Crystal	Space group	System	Functional	Remark	Result
α-cristobalite SiO2(101) with 4.9 single silanols per nm²	-	C atom (in a molecule with no bond to the surface; bonded to 3 H and C; one of 2 alike) of intact adsorbed acetylacetone (enol), coverage 0.61 per nm²	r2SCAN ΔSCF on r2SCAN+rVV10 geometries	not checked against measurements	core-level C 1s binding-energy shift (relative to C bonded to 3 H and C in gaseous Hacac, 1.50 Å from its heavy neighbour) -0.02 eV; initial-state part of the C 1s shift (relative to C bonded to 3 H and C in gaseous Hacac, 1.50 Å from its heavy neighbour) 0.70 eV; final-state (screening) part of the C 1s shift (relative to C bonded to 3 H and C in gaseous Hacac, 1.50 Å from its heavy neighbour) -0.72 eV
4H-carborundum	-	B(C)–P(Si) complex, 4H polytype, charge 0, on the C site with 4 Si at 1.89 Å and the Si site with 4 C at 1.88 to 1.89 Å, atom: C with 1 P at 1.84 Å and 3 Si at 1.91 to 1.92 Å, 1.8 Å from the defect	r2SCAN ΔSCF	such values missed their lab check	core-level C 1s binding-energy shift (relative to the same site in the perfect crystal) 0.60 eV; core-level C 1s binding-energy shift (relative to the mean over C's sites in the perfect crystal) 0.57 eV; initial-state part of the C 1s shift (relative to the same site in the perfect crystal) 0.69 eV; final-state (screening) part of the C 1s shift (relative to the same site in the perfect crystal) -0.09 eV
bare Si(100), with buckled dimers (p(2×2))	-	C atom (in C9H24HfN3; bonded to 2 H, N and C; one of 3 alike) of the adsorbed product of the step Hf(NEtMe)4 → Hf(NEtMe)3* + NEtMe*, coverage 0.85 per nm²	PBEsol ΔSCF on r2SCAN+rVV10 geometries	not checked against measurements; the product may have lower forms	core-level C 1s binding-energy shift (relative to C bonded to 2 H, N and C in gaseous Hf(NEtMe)4) 0.04 eV
bare RuAl(110)	-	C atom (bonded to 3 H and C) of intact adsorbed EtCOOH, coverage 1.00 per nm²	RPBE ΔSCF on r2SCAN+rVV10 geometries	not checked against measurements	core-level C 1s binding-energy shift (relative to C bonded to 3 H and C in gaseous EtCOOH, after adding the adsorbate-free surface's work function) -1.64 eV
Mo(110), with half a layer of O in threefold hollows (2×1)	-	C atom (in C6H6Mo; bonded to H, 2 C and Mo; one of 6 alike) of reacted Mo(C6H6)2 (split into C6H6Mo (on Mo and O) and C6H6 (with no bond to the surface)), coverage 0.89 per nm²	r2SCAN ΔSCF on r2SCAN+rVV10 geometries	not checked against measurements; other products may be lower	core-level C 1s binding-energy shift (relative to C bonded to H, 2 C and Mo in gaseous Mo(C6H6)2, after adding the adsorbate-free surface's work function) -0.20 eV; initial-state part of the C 1s shift (relative to C bonded to H, 2 C and Mo in gaseous Mo(C6H6)2, after adding the adsorbate-free surface's work function) 1.84 eV; final-state (screening) part of the C 1s shift (relative to C bonded to H, 2 C and Mo in gaseous Mo(C6H6)2, after adding the adsorbate-free surface's work function) -2.04 eV
uncovered (0001) face of ruthenium	-	C atom (bonded to 3 H and N; one of 6 alike) of intact adsorbed ZrCp(NMe2)3, surface coverage 0.99 nm⁻²	RPBE ΔSCF on r2SCAN+rVV10 geometries	not checked against measurements	core-level C 1s binding-energy shift (relative to C bonded to 3 H and N in gaseous ZrCp(NMe2)3, after adding the adsorbate-free surface's work function) -0.35 eV
hydroxylated α-Al2O3(0001), with 15.3 bridging OH per nm²	-	C atom (in C4H10Ga; bonded to 3 H and C; one of 2 alike) of the adsorbed product of the step O-H* + GaEt3 → O-GaEt2* + C2H6, coverage 0.73 per nm²	HSE06 ΔSCF on r2SCAN+rVV10 geometries	not checked against measurements; the product may have lower forms	core-level C 1s binding-energy shift (relative to C bonded to 3 H and C in gaseous GaEt3) -1.59 eV
β-Si3N4(0001) with 6.0 NH2 and 6.0 NH per nm²	-	C atom (in C13H17HfO; bonded to 3 H and C; one of 2 alike) of the adsorbed product of the step N-H* + Hf(MeCp)2Me(OMe) → N-Hf(MeCp)2(OMe)* + CH4, coverage 0.67 per nm²	HSE06 ΔSCF on r2SCAN+rVV10 geometries	not checked against measurements; the product may have lower forms	core-level C 1s binding-energy shift (relative to C bonded to 3 H and C in gaseous Hf(MeCp)2Me(OMe)) -0.70 eV
2H-MoS2	P63/mmc	C on S's site next to F on S's site, 2H polytype, at the measured lattice, charge -1, atom: C with 3 Mo at 1.94 to 1.99 Å and 1 F at 2.51 Å, part of the defect	PBEsol ΔSCF on r2SCAN geometries	such values missed their lab check	core-level C 1s binding-energy shift (relative to C on S's site at charge -2) 0.73 eV
clean m-ZrO2(-111)	-	C atom (bonded to H and 2 O, and to O of the surface) of intact adsorbed HCOOH, surface coverage 0.75 nm⁻²	PBEsol ΔSCF on r2SCAN+rVV10 geometries	not checked against measurements; at best metastable, as a reacted form is lower	core-level C 1s binding-energy shift (relative to C bonded to H and 2 O in gaseous HCOOH) -1.26 eV
monoclinic HfO2	P21/c	C on O's site next to C on O's site, charge +2, on the O site with 3 Hf at 2.04 to 2.14 Å, atom: C with 1 C at 1.25 Å and 3 Hf at 2.35 to 2.69 Å, part of the defect	r2SCAN ΔSCF	such values missed their lab check	core-level C 1s binding-energy shift (relative to interstitial C at charge +4) -7.95 eV; initial-state part of the C 1s shift (relative to interstitial C at charge +4) -7.06 eV; final-state (screening) part of the C 1s shift (relative to interstitial C at charge +4) -0.89 eV
O-covered Ir(111) (0.25 ML, fcc sites, 2×2)	-	C atom (in C5H4N; bonded to H and 2 C; one of 3 alike) of reacted pyridine (split into C5H4N (on Ir and O) and H (on Ir)), surface coverage 0.98 nm⁻²	RPBE ΔSCF on r2SCAN+rVV10 geometries	not checked against measurements; other products may be lower	core-level C 1s binding-energy shift (relative to C bonded to H and 2 C in gaseous pyridine, 1.39 and 1.39 Å from its heavy neighbours, after adding the adsorbate-free surface's work function) -1.22 eV
uncovered (111) face of rhodium	-	C atom (bonded to 2 H, O and C; one of 4 alike) of intact adsorbed Si(OEt)4, surface coverage 1.01 nm⁻²	PBEsol ΔSCF on r2SCAN+rVV10 geometries	not checked against measurements; the hole is probably overscreened in this small cell	core-level C 1s binding-energy shift (relative to C bonded to 2 H, O and C in gaseous Si(OEt)4, after adding the adsorbate-free surface's work function) -0.18 eV
SiO2/4H-SiC (polar faces)	-	C atom (bonded to 1 H at 1.12 Å and 3 Si at 1.91 to 1.96 Å; bonded to the added H; 0.5 Å into the 4H-SiC from the interface at the C face (000-1) of 4H-SiC) at interstitial H (charge +1; at the interface at the C face (000-1) of 4H-SiC) in a stack	HSE06 ΔSCF	atoms' shifts narrowly missed their lab check; one small model of the interface	core-level C 1s binding-energy shift (relative to the mean line inside the 4H-SiC without the defect) 2.09 eV
bare amorphous InGaZnO4 substrate	-	C atom (bonded to 3 H and Ga; C-Ga 2.01 Å) of intact adsorbed GaMe3, surface coverage 0.86 nm⁻²	HSE06 ΔSCF on r2SCAN+rVV10 geometries	not checked against measurements; one small patch, and a learned potential made the glass; at best metastable, as a reacted form is lower	core-level C 1s binding-energy shift (relative to C bonded to 3 H and Ga in gaseous GaMe3) -0.28 eV